DFT results

r²SCAN+rVV10 predicts that a shorted capacitor of tetragonal (P4mm) BaTiO3 (001) between SrO-ended SrRuO3(001) electrodes (21 cation planes thick, ending in TiO2, cubic perovskite SrRuO3 strained to fit the film, abrupt single-domain model, planes counted from the interface that the polarization points away from) (remark: not checked against measurements) has a PDOS of cation plane 19 at the Fermi level of 0.0043 per eV per cation, a PDOS of cation plane 20 at the Fermi level of 0.0012 per eV per cation and a PDOS of cation plane 21 at the Fermi level of 0.068 per eV per cation.

r²SCAN+rVV10 gives a shorted PbTiO3-based FeCAP (P4mm phase, (001) orientation) with Pt(001) electrodes (25 cation planes thick, ending in PbO, fcc Pt strained to fit the film, abrupt single-domain model, planes counted from the interface that the polarization points away from) (remark: not checked against measurements) a PDOS of cation plane 19 at the Fermi level of 2.4e-06 per eV per cation, a PDOS of cation plane 20 at the Fermi level of 2.3e-05 per eV per cation, a PDOS of cation plane 21 at the Fermi level of 4.1e-05 per eV per cation, a PDOS of cation plane 22 at the Fermi level of 0.00051 per eV per cation, a PDOS of cation plane 23 at the Fermi level of 0.0015 per eV per cation and a PDOS of cation plane 24 at the Fermi level of 0.010 per eV per cation.